When substitutional As on the O site (As(O)) in monoclinic WO3 (tungsten oxide) (space group P21/c) (on the 4e site with 2 W neighbours at a mean 1.91 Å) is calculated with r2SCAN with HSE06 band edges (remark: a lower state may be missing; an unsure finite-size correction; the host's gap is unsure; this method missed its lab check), the E(7+/5+) - E_VBM is 1.74 eV and the E_CBM - E(7+/5+) is 1.37 eV.

We ran r²SCAN on substitutional Sc on the Mg site next to a vacancy on the O sublattice (Sc(Mg)–V(O)) in cubic MgO (magnesium oxide) (space group Fm-3m) (in its lowest form at each charge) (remark: not checked against measurements) and found that its E(+/0) - E_VBM is 4.92 eV, its pressure coefficient of the (+1/0) transition level relative to the valence band maximum is 8 meV/GPa and its pressure dependence of the (+1/0) level depth below E_C, d(E_C − E_T)/dP is 53 meV/GPa.

We ran PBEsol on rescaled r2SCAN geometries on (111) cleavage with H occupying interstitial sites on the fracture plane in cubic Cu (space group Fm-3m) (2.01 H per nm² or 1 per 9 primitive cells of the plane, neutral cell, cut between atomic planes 2.06 Å apart) and found that its relaxed ΔW_sep per H atom (bulk-to-surface E_seg, negative if embrittling) is -0.67 eV and its change in relaxed work of separation ΔW_sep/W_sep,0 relative to the pure crystal is -6.6 %.

When a freestanding 1.14 nm (001) film of tetragonal TaP (tantalum phosphide) (space group I41md) (8 atomic layers, unlike faces with the top one Ta-terminated, with 9 H atoms/nm² adsorbed in an ordered layer on the top face, 300 K, current along the less conductive in-plane <100> axis) is calculated with r²SCAN (remark: not checked against measurements), the Sharvin conductance per unit width with E_F shifted by -0.2 eV is 4.71 G₀/nm, the Sharvin conductance per unit width with E_F shifted by -0.1 eV is 4.66 G₀/nm, the Sharvin conductance per unit width with E_F shifted by +0.1 eV is 3.66 G₀/nm and the Sharvin conductance per unit width with E_F shifted by +0.2 eV is 2.65 G₀/nm.

We ran HSE06 on r2SCAN geometries on an In atom (with a share of the trapped electrons; neighbours O at 2.08 and 2.13 Å; nearest metal Zn at 2.86 Å; 3.28 Å from the defect) at interstitial H (charge -1; as a hydroxyl; nearest metals Ga at 2.5 Å, Zn at 2.6 Å, Zn at 2.6 Å, Zn at 2.9 Å and Ga at 2.9 Å) in amorphous In-Ga-Zn-O (In:Ga:Zn = 1:1:4) (remark: such values missed their lab check, which had only other elements; a learned potential made the glass; it may ionize in a larger cell; metals trap two of the electrons, and in HSE06 such forms are almost never as stable as charge +1) and found that its quadrupole coupling constant C_Q of ¹¹⁵In is 525 MHz and its quadrupolar asymmetry is 0.54.

When a surface Hf atom (bonded to 5 O and N, and to P of the adsorbate; 1.3 Å below the adsorbate-free surface's top heavy atom) beside intact adsorbed PH3 on aminated monoclinic HfO2(001), with 3.8 bridging NH2 and 3.8 bridging OH per nm² (coverage 0.95 per nm²) is calculated with r2SCAN ΔSCF on r2SCAN+rVV10 geometries (remark: its lab check passed, but had no case like this; the surface is metastable, as it has a lower form; less sure for a transition metal in a compound), the Hf 4f7/2 BE shift from the substrate signal is -0.23 eV, the initial-state Hf 4f7/2 chemical shift referenced to the substrate signal is -0.32 eV and the Hf 4f7/2 final-state shift vs. the substrate line is 0.09 eV.

We ran rev-vdW-DF2 on the reaction Cu(dmap)2* → Cu(CH3N(CH3)CH2C(CH3)O)(dmap)* + H* on Al/Cu-terminated η2-CuAl(001) (axes b < c < a) (dmap: 1-dimethylamino-2-propoxide) (remark: this method missed its lab check; it probably has a faster way to split) and found that its E_a from the adsorbed reactant is 1.88 eV and its apparent activation barrier, referenced to the gas-phase reactant is -3.13 eV.

When cation-codoped polar orthorhombic HfO2 containing Y (6.25% of cation sites) and W (3.12% of cation sites) (stress-free, one quasi-random Hf29Y2WO64 cell) is calculated with GGA-PBEsol (remark: not checked against measurements), the orientationally averaged ε_∞ is 5.19.

When F on O's site next to a vacancy of O in HfSiO4 (space group I41/amd) (charge -1, Cs symmetry) is calculated with HSE06 at r2SCAN's lattice, the shortest F–Hf bond length at the defect is 2.060 angstrom.

When the ligand transfer F* + AlCl2(CH3) → Cl* + AlFCl(CH3), which hands Cl to a top Al atom (originally bonded to 4 F and 2 O) on AlOF in amorphous form (1.39 nm² cell) is calculated with transition-state theory on RPBE//r2SCAN+rVV10 (remark: r2SCAN+rVV10 missed its lab check on barriers; a lower path may exist; one site of one small amorphous model; the barrier may be largely the molecule's release from another site; the starting site has a lower form; this method's largest rise lies between other states), the base-10 logarithm of the forward rate per unoccupied site in s⁻¹, from the gas at 1 Torr, 250 °C is -15.5, the base-10 logarithm of the forward rate per unoccupied site in s⁻¹, from the gas at 1 Torr, 350 °C is -13.2, the log10 of the rate coefficient in s⁻¹ for crossing the activation barrier from the adsorbed state, 150 °C is -10.2, the log10 of the rate coefficient in s⁻¹ for crossing the activation barrier from the adsorbed state, 250 °C is -6.1 and the log10 of the rate coefficient in s⁻¹ for crossing the activation barrier from the adsorbed state, 350 °C is -3.3.

We ran G0W0@ωB97X-D3(BJ)//ωB97X-D3(BJ) on gaseous SOF3 (name: trifluorooxosulfur) (remark: not checked against measurements) and found that its ionisation energy of occupied level 13, counted from the highest, degenerate levels grouped is 20.9 eV, its ionisation energy of occupied level 14, counted from the highest, degenerate levels grouped is 24.2 eV, its ionisation energy of occupied level 15, counted from the highest, degenerate levels grouped is 24.8 eV, its ionisation energy of occupied level 16, counted from the highest, degenerate levels grouped is 34.4 eV, its ionisation energy of occupied level 17, counted from the highest, degenerate levels grouped is 38.2 eV and its ionisation energy of occupied level 18, counted from the highest, degenerate levels grouped is 38.6 eV.

We ran r2SCAN+rVV10 on the reaction Hf-O + HCl → Hf-Cl + H-O of one molecule with one Hf-O bond in amorphous Hf2Si2O5N2 network (at one 2.33 Å bond picked as typical, with the attacked Hf bonded to 5 O and 3 N, and the leaving O to 1 Si and 2 Hf at angles of 92° and 100° to the bond) (remark: a learned potential made the glass; other bonds change too; the molecule falls apart with no barrier; includes a lasting rearrangement of the glass) and found that its change in zero-point energy on reaction (from the free molecule and the empty glass) is 0.16 eV.

We ran ωB97M-V/SMD//B3LYP-D4 on the aqueous cleavage of the Si-O bond of Si(OH)2F-OSiH3 (a cluster model of SiO2) by water (helped by H3PO4) (3 further explicit waters, etchant at 1 mol/L, associative path) (remark: this method missed its lab check) and found that its ΔG(separated reactants → reactant complex) at 25 °C is 16.4 kJ mol⁻¹.

We ran GGA-PBEsol on the band of the antisymmetric Sn-O stretch of O bonded to Hf and three Sn (the higher in wavenumber of 2 such; one mode per cell) at the reacting site after the step HfCl4 → HfCl3* + Cl* on bare rutile SnO2(110) (1.3 nm² cell) (remark: not checked against measurements; the product may have lower forms; less sure, as it couples to atoms that were held; rough, from few k-points) and found that its infrared band strength per cell, summed over the two in-plane axes is 660 km/mol.

We ran ωB97M-V//ωB97X-D3(BJ) on the gas-phase complex formed between Ti(CH3)Cl3 and CH3CH(CH3)OH before protolysis releases HCl and leaves Ti(CH3CH(CH3)O)(CH3)Cl2 (singlet) (remark: not checked against measurements) and found that its ΔH(298 K) relative to separated reactants is -52.3 kJ mol⁻¹.

We ran transition-state theory on rev-vdW-DF2//r2SCAN+rVV10 on the reaction O-H* + O-SiCl3* → (O)2SiCl2* + HCl (later ligand exchange; following O-H* + SiCl4 → O-SiCl3* + HCl; the grafted Si is bonded to one O of the surface) on α-cristobalite SiO2(101) surface with a single-silanol density of 4.9 nm⁻² (1.63 nm² cell) (remark: r2SCAN+rVV10 missed its lab check on barriers) and found that its log10 k (k in s⁻¹) at 100 °C is -5.8, its log10 k (k in s⁻¹) at 200 °C is -2.2, its log10 k (k in s⁻¹) at 300 °C is 0.2 and its log10 k (k in s⁻¹) at 400 °C is 1.9.

We ran r2SCAN+rVV10 on one H2S molecule on isolated monolayer h-BN perforated by a ten-atom, two-ring pore with 8 edge atoms each passivated by one H (the relaxed defect's two sides differ, and one is called the upper) (remark: r2SCAN+rVV10 missed its lab check on the few such cases measured) and found that its energy of the penetration transition state with respect to the free gas is 0.281 eV, its E_ads in the upper-side physisorption well (negative = bound) is -0.250 eV and its barrier to pass through the sheet from the upper-side physisorption well is 0.53 eV.

When orthorhombic Lu-Ni-Al compound Lu2Ni2Al (space group Immm) ((111) top surface, current in that plane and perpendicular to [1-10], single crystal with fully diffuse surfaces) is calculated with r2SCAN + a Boltzmann size-effect model (remark: not checked against measurements; its bulk resistivity comes from a calculation that missed its lab check), the ρ_film (5 nm, 295 K) is 36.2 micro-ohm cm, the ρ_film (10 nm, 295 K) is 29.3 micro-ohm cm and the ρ_film (20 nm, 295 K) is 25.6 micro-ohm cm.

We ran PBE0-D3(BJ) on r2SCAN+rVV10 geometries on the reaction Si-O + CH3OH → Si-OCH3 + H-O of one molecule with one Si-O bond in amorphous SiO2 with one OH group to six Si (modelled as Si36O75H6) (at one 1.61 Å bond picked as typical, with the attacked Si bonded to 4 O, and the leaving O to 2 Si at an angle of 156° to the bond) (remark: the glass is a bond-switching model) and found that its calculated E_g (Γ point, unreacted cell without the molecule) is 8.18 eV, its calculated Γ-point band gap of the supercell in the pre-reaction complex is 7.37 eV, its calculated zone-center band gap of the transition-state supercell is 7.94 eV and its calculated E_g(Γ) of the product cell is 7.95 eV.

We ran r2SCAN+rVV10 on the reaction Al(CH3CN)* + CH3CN(g) → Al(CH3CN)2* at the added Al atom (originally bonded to 5 F) on α-AlF3(01-12) with one extra AlF3 formula unit (1.92 nm² cell) (remark: not checked against measurements; a state may be metastable) and found that its reaction energy of the ligand's uptake is -1.70 eV.

We ran PBEsol on rescaled r2SCAN geometries on a free-standing 0.97 nm diameter [100] nanowire of Mo3Al (space group Pm-3n) (24 atoms per repeat, as Al6Mo18, 300 K, current along the wire) (remark: not checked against measurements; functionals differ widely on its moments) and found that its Sharvin conductance is 6.22 G₀, its ballistic conductance per unit area is 0.664 ×10¹⁵ S/m², its per-area ballistic conductance ratio (G/A)/(G/A)_bulk is 1.19, its conductivity relative to bulk at the same constant relaxation time is 0.809 and its majority-spin ballistic conductance fraction G_maj/(G_maj + G_min) is 58 %.

We ran ωB97M-V/SMD//B3LYP-D4 on the aqueous cleavage of the Si-N bond of Si(NH2)3-N(CH3)SiH3 (a cluster model of SiCN) by HF with H3O⁺ (3 further explicit waters, etchant at 1 mol/L, its parts already together, associative path) (remark: this method missed its lab check) and found that its electronic energy of the first intermediate (adduct) relative to the separated reactants is -136.9 kJ mol⁻¹, its second-step (2 H transfers) transition-state electronic energy relative to the reactants at infinite separation is -129.7 kJ mol⁻¹ and its ΔE_elec of the adduct intermediate Int3 vs. separated reactants is -189.4 kJ mol⁻¹.

When substitutional Te on the As site next to a vacancy on the Al sublattice (Te(As)–V(Al)) in zinc-blende AlAs (space group F-43m) (charge -2, atom: As with 3 Al at 2.40 to 2.41 Å, 2.3 Å from the defect) is calculated with HSE06 ΔSCF on r2SCAN geometries (remark: such values missed their lab check; one k-point can split like atoms by about 0.3 eV), the As 3d BE shift vs. pristine crystal is -1.48 eV.

When an In atom (bonded to 4 O; 3.16 Å from the defect) at two interstitial H from a split H2 (charge 0; as one H on metal and a hydroxyl; the metals nearest to either H are In at 1.8 Å, Zn at 2.3 Å, Zn at 2.4 Å, In at 2.8 Å and In at 2.8 Å) in amorphous indium zinc oxide with an atomic In:Zn ratio of 5:1 is calculated with LAK on r2SCAN geometries (remark: such values missed their lab check, which had only other elements; a learned potential made the glass), the quadrupole coupling constant C_Q of ¹¹⁵In is 295 MHz.